DFT results

Task: estimate the r2SCAN meta-GGA result for monoclinic titanium diantimonide [C2/m, No. 12].
Answer: unscreened free-electron (Drude) plasma energy 3.40 eV, minimum unscreened ħω_p over polarizations 2.68 eV, energy of the lowest-lying plasmon 16.63 eV, solar absorptance at zero transmittance 47 %, luminous transmittance T_lum for a 10 nm thin film 20 % and width of the energy range where the principal components of Re ε differ in sign 0.00 eV

Q: What does r2SCAN meta-GGA give for orthorhombic AgAu4Sb [Cmmm, No. 65]?
A: The unscreened free-electron (Drude) plasma energy is 6.74 eV, the minimum unscreened ħω_p over polarizations is 6.06 eV, the energy of the lowest-lying plasmon is 10.03 eV, the plasmonic quality factor −ε1/ε2 at 633 nm is 0.51, the solar absorptance at zero transmittance is 29 % and the luminous transmittance T_lum for a 10 nm thin film is 20 %.

Q: What does r2SCAN meta-GGA give for rhombohedral Sc4Ir2PdZn [R-3m, No. 166]?
A: The unscreened free-electron (Drude) plasma energy is 4.45 eV, the minimum unscreened ħω_p over polarizations is 4.13 eV, the energy of the lowest-lying plasmon is 13.36 eV, the plasmonic quality factor −ε1/ε2 at 633 nm is 0.24, the solar absorptance at zero transmittance is 43 % and the luminous transmittance T_lum for a 10 nm thin film is 41 %.

Task: estimate the r2SCAN meta-GGA result for monoclinic LaMg3Sn2 [C2/m, No. 12].
Answer: unscreened free-electron (Drude) plasma energy 2.79 eV, minimum unscreened ħω_p over polarizations 2.30 eV, energy of the lowest-lying plasmon 12.22 eV, solar absorptance at zero transmittance 43 %, luminous transmittance T_lum for a 10 nm thin film 18 % and width of the energy range where the principal components of Re ε differ in sign 0.00 eV

Q: What does r2SCAN meta-GGA give for Ba2Au15Sn2 [R-3m]?
A: The unscreened free-electron (Drude) plasma energy is 3.78 eV, the minimum unscreened ħω_p over polarizations is 3.10 eV, the plasmonic quality factor −ε1/ε2 at 633 nm is 0.68, the solar absorptance at zero transmittance is 34 %, the luminous transmittance T_lum for a 10 nm thin film is 36 % and the width of the energy range where the principal components of Re ε differ in sign is 0.00 eV.

Task: estimate the r2SCAN meta-GGA result for orthorhombic Y3RuZn2 [Cmmm, No. 65].
Answer: unscreened free-electron (Drude) plasma energy 3.51 eV, minimum unscreened ħω_p over polarizations 3.23 eV, energy of the lowest-lying plasmon 12.84 eV, solar absorptance at zero transmittance 44 %, luminous transmittance T_lum for a 10 nm thin film 32 % and width of the energy range where the principal components of Re ε differ in sign 0.00 eV

Task: estimate the r2SCAN meta-GGA result for ScPtCuAl [F-43m].
Answer: unscreened free-electron (Drude) plasma energy 5.26 eV, energy of the lowest-lying plasmon 15.04 eV, plasmonic quality factor −ε1/ε2 at 633 nm 0.84, solar absorptance at zero transmittance 41 %, luminous transmittance T_lum for a 10 nm thin film 47 % and interband ε2 averaged over 800–2500 nm 26

Task: estimate the r2SCAN meta-GGA result for tetragonal La2Ir3AuSn4 [P-4m2, No. 115].
Answer: unscreened free-electron (Drude) plasma energy 3.87 eV, minimum unscreened ħω_p over polarizations 1.93 eV, energy of the lowest-lying plasmon 13.97 eV, plasmonic quality factor −ε1/ε2 at 633 nm 0.06, solar absorptance at zero transmittance 43 % and luminous transmittance T_lum for a 10 nm thin film 35 %

Task: estimate the r2SCAN meta-GGA result for monoclinic La4B3C4 [P2/m, No. 10].
Answer: unscreened free-electron (Drude) plasma energy 2.41 eV, minimum unscreened ħω_p over polarizations 2.01 eV, energy of the lowest-lying plasmon 12.09 eV, solar absorptance at zero transmittance 63 %, luminous transmittance T_lum for a 10 nm thin film 53 % and width of the energy range where the principal components of Re ε differ in sign 0.00 eV

Q: What does r2SCAN meta-GGA give for La3Al2Sn4 [C2/m]?
A: The unscreened free-electron (Drude) plasma energy is 2.94 eV, the minimum unscreened ħω_p over polarizations is 2.69 eV, the energy of the lowest-lying plasmon is 12.98 eV, the solar absorptance at zero transmittance is 43 %, the luminous transmittance T_lum for a 10 nm thin film is 24 % and the width of the energy range where the principal components of Re ε differ in sign is 0.00 eV.

Task: estimate the r2SCAN meta-GGA result for cubic La7Ag [Fm-3m, No. 225].
Answer: unscreened free-electron (Drude) plasma energy 3.08 eV, energy of the lowest-lying plasmon 9.66 eV, plasmonic quality factor −ε1/ε2 at 633 nm 0.86, solar absorptance at zero transmittance 25 %, luminous transmittance T_lum for a 10 nm thin film 20 % and interband ε2 averaged over 800–2500 nm 71

Q: What does r2SCAN meta-GGA give for orthorhombic Y3Ir2PtIn2Sn [Amm2, No. 38]?
A: The unscreened free-electron (Drude) plasma energy is 3.57 eV, the minimum unscreened ħω_p over polarizations is 2.74 eV, the energy of the lowest-lying plasmon is 14.27 eV, the solar absorptance at zero transmittance is 45 %, the luminous transmittance T_lum for a 10 nm thin film is 28 % and the width of the energy range where the principal components of Re ε differ in sign is 0.00 eV.

Q: What does r2SCAN+rVV10 give for monoclinic BaCa2LaTe4 [P2/m, No. 10]?
A: The unscreened free-electron (Drude) plasma energy is 2.80 eV, the minimum unscreened ħω_p over polarizations is 2.67 eV, the energy of the lowest-lying plasmon is 1.05 eV, the interband absorption edge is 0.61 eV, the width of the transparency window above the plasmon is 0.00 eV and the solar absorptance at zero transmittance is 76 %.

Task: estimate the r2SCAN meta-GGA result for orthorhombic Mg5HfAu6 [Immm, No. 71].
Answer: unscreened free-electron (Drude) plasma energy 5.55 eV, minimum unscreened ħω_p over polarizations 4.69 eV, energy of the lowest-lying plasmon 12.39 eV, plasmonic quality factor −ε1/ε2 at 633 nm 1.3, solar absorptance at zero transmittance 23 % and luminous transmittance T_lum for a 10 nm thin film 26 %

Q: What does r2SCAN+rVV10 give for rhombohedral Pt3IrS8 [R-3m, No. 166]?
A: The unscreened free-electron (Drude) plasma energy is 1.87 eV, the minimum unscreened ħω_p over polarizations is 1.47 eV, the energy of the lowest-lying plasmon is 21.85 eV, the solar absorptance at zero transmittance is 64 %, the luminous transmittance T_lum for a 10 nm thin film is 35 % and the width of the energy range where the principal components of Re ε differ in sign is 0.00 eV.

Task: estimate the r2SCAN meta-GGA result for rhombohedral Pd2CuGe4 [R-3m, No. 166].
Answer: unscreened free-electron (Drude) plasma energy 6.39 eV, minimum unscreened ħω_p over polarizations 5.50 eV, energy of the lowest-lying plasmon 16.55 eV, plasmonic quality factor −ε1/ε2 at 633 nm 0.49, solar absorptance at zero transmittance 27 % and luminous transmittance T_lum for a 10 nm thin film 20 %